DFT results

Cd2SSe in No. 8, ordered, space group Cm, 50% unlike pairs
functional: PBE
total energy minus that of the Cm configuration in which 44% of pairs are unlike: -1.005 meV atom⁻¹

In3As2Sb in Cm
functional: PBE0
remark: doubtful: it includes the strain energy of another functional's geometry
total energy minus that of the Cm configuration in which 44% of pairs are unlike: -0.318 meV atom⁻¹

SnSi2Ge3 in No. 8
functional: r²SCAN
remark: doubtful: it includes the strain energy of another functional's geometry
total energy minus that of the Cm configuration in which 44% of pairs are unlike: 4.606 meV atom⁻¹

GaAlP2 in Cm
functional: LAK
remark: doubtful: it includes the strain energy of another functional's geometry
total energy minus that of the Cm configuration in which 44% of pairs are unlike: 0.373 meV atom⁻¹

AlGa2As3 in No. 8, ordered, space group Cm, 50% unlike pairs
functional: PBE
total energy minus that of the Cm configuration in which 44% of pairs are unlike: 0.310 meV atom⁻¹